crystal, case, method, remark, result
gas-phase reaction CoCp(chd) + NH3 → Co(NH2)(chd) + CpH, "chd: 1,3-cyclohexadiene", PBE0-D3(BJ), not checked against measurements; the products need a change of spin; the barrier from the reactants' complex may be much higher, "one-step barrier height in enthalpy at 298 K with respect to the free reactants 178.6 kJ/mol; S(TS) − ΣS(separated reactants) at 298 K and 1 bar, one step -143 J/(mol K)"
the gas-phase reaction BMe2(NHiPr) → BHMe2 + HN=CMe2, -, ωB97M-V//PBE0-D3(BJ), not checked against measurements, "ΔH‡_298K for a single step 216.8 kJ/mol; ΔG‡ (298 K, 1 bar), one step 219 kJ/mol; ΔG‡ (500 K, 1 bar), one step 220 kJ/mol; ΔG‡ (700 K, 1 bar), one step 220 kJ/mol"
gas-phase reaction SiH3Et → SiH2 + C2H6, -, ωB97M-V//PBE0-D3(BJ), this method missed its lab check, "ΔH‡_298K for a single step 292.0 kJ/mol; ΔG‡ (298 K, 1 bar), one step 289 kJ/mol; ΔG‡ (500 K, 1 bar), one step 287 kJ/mol; ΔG‡ (700 K, 1 bar), one step 286 kJ/mol"
gas-phase reaction Pd(hfac)2 + H2 → PdH(hfac) + Hhfac, hfac: hexafluoroacetylacetonato, r2SCAN-D4//ωB97M-V, not checked against measurements; the saddle lies below the separated products; oxidative addition wasn't searched, one-step barrier height in enthalpy at 298 K with respect to the free reactants 89.5 kJ/mol
gas-phase protolysis Rh(MeCp)(chd) + HCl → Rh(chd)Cl + MeCpH, "MeCpH: 1-methylcyclopentadiene, chd: 1,3-cyclohexadiene", PW6B95-D3(BJ)//ωB97X-D3(BJ), the same calculation in ωB97M-V missed its lab check on activation energies; the saddle lies below the separated products, "Δ‡H at 298 K (singlet PES, referenced to separated reactants) 82.5 kJ/mol"
the gas-phase reaction MoCl4(NCMe)2 + H2 → MoHCl3(NCMe)2 + HCl, NCMe: acetonitrile, ωB97M-V//PBE0-D3(BJ), not checked against measurements; oxidative addition wasn't searched, "one-step barrier height in enthalpy at 298 K with respect to the free reactants 132.7 kJ/mol; activation Gibbs energy ΔG‡ at 298 K and 1 bar for a single step, with separated reactants as the zero of energy 167 kJ/mol; activation Gibbs energy ΔG‡ at 500 K and 1 bar for a single step, with separated reactants as the zero of energy 192 kJ/mol; activation Gibbs energy ΔG‡ at 700 K and 1 bar for a single step, with separated reactants as the zero of energy 218 kJ/mol"
the gas-phase ligand exchange SiH2I2 + SiH2Cl2 → SiH2ClI + SiH2ClI, -, r2SCAN-D4//ωB97X-D3(BJ), not checked against measurements, "Δ‡H at 298 K (singlet PES, referenced to separated reactants) 140.9 kJ/mol"
gas-phase reaction GaH2(SiH3) → GaH + SiH4, -, PBE0-D3(BJ), not checked against measurements, "ΔH‡_298K for a single step 146.2 kJ/mol; ΔS^‡ for one step at 298 K, 1 bar -16 J/(mol K)"
gas-phase reaction Al(EtCp)(CH3)2 → AlH(CH3)2 + cyclo[C(CHCH3)CHCHCHCH], -, ωB97M-V//PBE0-D3(BJ) in PySCF, "this method missed its lab check on main-group barriers; the saddle lies below the separated products; a bond opens before this saddle, over an unknown barrier", "activation enthalpy ΔH‡ at 298 K, one step 174.1 kJ/mol"
gas-phase reaction Al(CH3CH(CH2)CH3)2(CH3O) → Al(CH3CH(CH2)CH3)(CH3O)(CH3) + CH3CHCH2, -, r2SCAN+rVV10//PBE0-D3(BJ), the same calculation in ωB97M-V missed its lab check on main-group barriers, "activation enthalpy ΔH‡ at 298 K, one step 135.4 kJ/mol"
gas-phase reaction InH2(nPr) → InH3 + propene, -, ωB97M-V//PBE0-D3(BJ), not checked against measurements, "ΔH‡_298K for a single step 135.4 kJ/mol; ΔG‡ (298 K, 1 bar), one step 140 kJ/mol; ΔG‡ (500 K, 1 bar), one step 142 kJ/mol; ΔG‡ (700 K, 1 bar), one step 144 kJ/mol"
gas-phase reaction La(NiPr2)3 → LaH(NiPr2)2 + iPrN=CMe2, -, r2SCAN-D4//PBE0-D3(BJ), not checked against measurements; the saddle lies below the separated products, ΔH‡_298K for a single step 86.6 kJ/mol